Simulation summary

detailed balance with unit sticking on r²SCAN+rVV10//rev-vdW-DF2 predicts that SiH3N(C(CH3)(NCH3))(CH3) adsorbed on Si-terminated IrSi(011) (axes b < a < c) (remark: the same calculation in rev-vdW-DF2 missed its lab check on binding energies; some starts fell apart, so it may be short-lived) has a base-10 logarithm of the desorption rate constant in s⁻¹ at 200 °C of -2.0, a base-10 logarithm of the desorption rate constant in s⁻¹ at 300 °C of 1.6 and a base-10 logarithm of the desorption rate constant in s⁻¹ at 400 °C of 4.1.
detailed balance with unit sticking on optB88-vdW//rev-vdW-DF2 predicts that CH3 on the (111) surface of molybdenum (remark: the same calculation in rev-vdW-DF2 missed its lab check on binding energies) has a base-10 logarithm of the desorption rate constant in s⁻¹ at 200 °C of -8.2, a base-10 logarithm of the desorption rate constant in s⁻¹ at 300 °C of -4.0 and a base-10 logarithm of the desorption rate constant in s⁻¹ at 400 °C of -1.0.
detailed balance with unit sticking on rev-vdW-DF2 predicts that BHI2 on the (111) surface of copper (remark: this method missed its lab check on binding energies; some starts fell apart, so it may be short-lived) has a base-10 logarithm of the desorption rate constant in s⁻¹ at 200 °C of 10.3, a base-10 logarithm of the desorption rate constant in s⁻¹ at 300 °C of 11.3 and a base-10 logarithm of the desorption rate constant in s⁻¹ at 400 °C of 12.0.
detailed balance with unit sticking on r²SCAN+rVV10//rev-vdW-DF2 gives SiHBr3 adsorbed on tetragonal MoSi2(110) with mixed Mo/Si termination (remark: the same calculation in rev-vdW-DF2 missed its lab check on binding energies) a base-10 logarithm of the desorption rate constant in s⁻¹ at 200 °C of -7.0, a base-10 logarithm of the desorption rate constant in s⁻¹ at 300 °C of -2.9 and a base-10 logarithm of the desorption rate constant in s⁻¹ at 400 °C of 0.0.
detailed balance with unit sticking on rev-vdW-DF2 predicts that AlI3 on the Al/Ni-terminated (110) surface of NiAl (remark: this method missed its lab check on binding energies) has a base-10 logarithm of the desorption rate constant in s⁻¹ at 200 °C of -4.2, a base-10 logarithm of the desorption rate constant in s⁻¹ at 300 °C of -0.6 and a base-10 logarithm of the desorption rate constant in s⁻¹ at 400 °C of 1.9.
detailed balance with unit sticking on RPBE//rev-vdW-DF2 predicts that CH3 adsorbed on the Si-terminated Mo5Si3(110) surface (remark: the same calculation in rev-vdW-DF2 missed its lab check on binding energies) has a base-10 logarithm of the desorption rate constant in s⁻¹ at 200 °C of -1.2, a base-10 logarithm of the desorption rate constant in s⁻¹ at 300 °C of 1.9 and a base-10 logarithm of the desorption rate constant in s⁻¹ at 400 °C of 4.1.
detailed balance with unit sticking on r²SCAN+rVV10//rev-vdW-DF2 predicts that CH4 on the Al/Sc-terminated (111) surface of Al3Sc (remark: the same calculation in rev-vdW-DF2 missed its lab check on binding energies) has a base-10 logarithm of the desorption rate constant in s⁻¹ at 200 °C of 11.3, a base-10 logarithm of the desorption rate constant in s⁻¹ at 300 °C of 11.5 and a base-10 logarithm of the desorption rate constant in s⁻¹ at 400 °C of 11.6.
detailed balance with unit sticking on RPBE//rev-vdW-DF2 gives SiF2 on the (0001) surface of ruthenium (remark: the same calculation in rev-vdW-DF2 missed its lab check on binding energies) a base-10 logarithm of the desorption rate constant in s⁻¹ at 200 °C of -6.5, a base-10 logarithm of the desorption rate constant in s⁻¹ at 300 °C of -2.5 and a base-10 logarithm of the desorption rate constant in s⁻¹ at 400 °C of 0.3.